Computed values

We ran DFT-PBEsol on RuCoNi [I4mm] (remark: doubtful) and found that its net magnetization is 0.35 μB/atom.